With MACE-MPA-0 (machine-learned potential), we obtain for Fe2 Ni9 V1 [Immm, No. 71] a transverse elastic wave velocity in the polycrystal of 3.370 km/s and a Debye temperature derived from elastic moduli of 500.0 K.

With PBEsol, we obtain for Cd1 S2 Se4 Zn5 [P1, No. 1] a transverse elastic wave velocity in the polycrystal of 2.311 km/s and a Debye temperature derived from elastic moduli of 274.3 K.

Calculations on Ni5 Pb1 [R32, No. 155] with PBEsol yield a transverse elastic wave velocity in the polycrystal of 2.261 km/s and a Debye temperature derived from elastic moduli of 328.8 K.

With PET-OMAD-S (machine-learned potential), we obtain for ordered ZnSnSb1.5P0.5 [C2, No. 5] a transverse elastic wave velocity in the polycrystal of 2.023 km/s and a Debye temperature derived from elastic moduli of 220.4 K.

Calculations on Ba1 Co1 Ni1 P2 [I-4m2, No. 119] with HSE06 yield a transverse elastic wave velocity in the polycrystal of 2.982 km/s and a Debye temperature derived from elastic moduli of 374.6 K.

With r2SCAN, we obtain for Cd2 Hg2 Mg2 S3 Te3 [C2, No. 5] a transverse elastic wave velocity in the polycrystal of 1.678 km/s and a Debye temperature derived from elastic moduli of 182.2 K.

With PET-OMAD-S (machine-learned potential), we obtain for ordered Hg0.2Zn0.8Te0.2S0.8 [P1, No. 1] a transverse elastic wave velocity in the polycrystal of 2.240 km/s and a Debye temperature derived from elastic moduli of 267.2 K.

Calculations on Al1 As1 B1 N1 [Pmm2, No. 25] with PBEsol yield a transverse elastic wave velocity in the polycrystal of 3.843 km/s and a Debye temperature derived from elastic moduli of 556.7 K.

With PBEsol, we obtain for ordered Ca2Se0.5S2.5 [Cm, No. 8] a transverse elastic wave velocity in the polycrystal of 2.381 km/s and a Debye temperature derived from elastic moduli of 284.4 K.

With SevenNet-0 (machine-learned potential), we obtain for SnPbHf2O6 [R3m] a transverse elastic wave velocity in the polycrystal of 2.385 km/s and a Debye temperature derived from elastic moduli of 324.6 K.

Calculations on ordered Zr2Si0.25Ge0.75 [P422, No. 89] with MACE-MPA-0 (machine-learned potential) yield a transverse elastic wave velocity in the polycrystal of 3.330 km/s and a Debye temperature derived from elastic moduli of 405.0 K.

Calculations on Hf1 Ir9 Ti2 [P-3m1, No. 164] with PET-OMAD-S (machine-learned potential) yield a transverse elastic wave velocity in the polycrystal of 2.946 km/s and a Debye temperature derived from elastic moduli of 400.2 K.

With PBEsol, we obtain for Fe1 Pb2 [I4/mcm, No. 140] a transverse elastic wave velocity in the polycrystal of 1.744 km/s and a Debye temperature derived from elastic moduli of 208.3 K.

Calculations on Pt1 Ru3 [Pm-3m, No. 221] with PBEsol yield a transverse elastic wave velocity in the polycrystal of 3.721 km/s and a Debye temperature derived from elastic moduli of 513.4 K.

Calculations on Bi1 In4 Sb3 [P-43m, No. 215] with r2SCAN yield a transverse elastic wave velocity in the polycrystal of 1.873 km/s and a Debye temperature derived from elastic moduli of 188.2 K.

With PBEsol, we obtain for ordered Sc0.25Ga0.25Al0.5N [Cmmm, No. 65] a transverse elastic wave velocity in the polycrystal of 5.612 km/s and a Debye temperature derived from elastic moduli of 878.2 K.

With PBEsol, we obtain for Cr1 La2 Ni1 O6 [R-3, No. 148] a transverse elastic wave velocity in the polycrystal of 2.889 km/s and a Debye temperature derived from elastic moduli of 430.7 K.

With PBEsol, we obtain for Co4 Mo1 [I4/m, No. 87] a transverse elastic wave velocity in the polycrystal of 3.477 km/s and a Debye temperature derived from elastic moduli of 518.1 K.

With PET-MAD-S 1.6 (machine-learned potential), we obtain for Ta2Pd3Ru3Si4 [I4/mmm] a transverse elastic wave velocity in the polycrystal of 2.560 km/s and a Debye temperature derived from elastic moduli of 356.8 K.

Calculations on Ca3 F2 Si1 [Cmcm, No. 63] with PBEsol yield a transverse elastic wave velocity in the polycrystal of 3.290 km/s and a Debye temperature derived from elastic moduli of 395.0 K.

Calculations on ordered Cs0.5Rb1.5PdTe2 [C2, No. 5] with PET-OMat-S (machine-learned potential) yield a transverse elastic wave velocity in the polycrystal of 1.276 km/s and a Debye temperature derived from elastic moduli of 127.6 K.

Calculations on MgAg2SiSe4 [Pmn21] with HSE06 yield a transverse elastic wave velocity in the polycrystal of 1.799 km/s and a Debye temperature derived from elastic moduli of 205.1 K.

With PET-MAD-S 1.6 (machine-learned potential), we obtain for Ag2 Au1 Cu3 In3 Y3 [Imm2, No. 44] a transverse elastic wave velocity in the polycrystal of 1.664 km/s and a Debye temperature derived from elastic moduli of 206.5 K.

Calculations on Cr3 V1 [Immm, No. 71] with HSE06 yield a transverse elastic wave velocity in the polycrystal of 3.843 km/s and a Debye temperature derived from elastic moduli of 568.0 K.

With PBEsol, we obtain for Ba1 O8 Ti1 V2 [C2/m, No. 12] a transverse elastic wave velocity in the polycrystal of 2.763 km/s and a Debye temperature derived from elastic moduli of 369.5 K.

Calculations on Ba2 Ge1 O4 [Fddd, No. 70] with HSE06 yield a transverse elastic wave velocity in the polycrystal of 1.963 km/s and a Debye temperature derived from elastic moduli of 249.2 K.

With PBEsol, we obtain for Cd2 O4 Pt1 [Pbam, No. 55] a transverse elastic wave velocity in the polycrystal of 2.321 km/s and a Debye temperature derived from elastic moduli of 338.1 K.

Calculations on Li3 P1 Se3 Te1 [Cm, No. 8] with PBEsol yield a transverse elastic wave velocity in the polycrystal of 1.346 km/s and a Debye temperature derived from elastic moduli of 157.6 K.

With MACE-MPA-0 (machine-learned potential), we obtain for ordered Cs0.75Rb0.25O [C2, No. 5] a transverse elastic wave velocity in the polycrystal of 1.337 km/s and a Debye temperature derived from elastic moduli of 148.4 K.

With PBEsol, we obtain for Mn1 Ni5 [P-6m2, No. 187] a transverse elastic wave velocity in the polycrystal of 3.208 km/s and a Debye temperature derived from elastic moduli of 490.6 K.

With PBEsol, we obtain for CsNa4H5 [C2/m] a transverse elastic wave velocity in the polycrystal of 2.392 km/s and a Debye temperature derived from elastic moduli of 299.6 K.

With PET-OMAD-S (machine-learned potential), we obtain for ordered Mg0.25Cd0.25Zn0.5Te0.25S0.75 [Cm, No. 8] a transverse elastic wave velocity in the polycrystal of 2.235 km/s and a Debye temperature derived from elastic moduli of 260.8 K.